- Au6Se5Tl4 [#157]: HSE06 calculated Eg (direct) 1.52 eV, calculated band gap with SOC 1.17 eV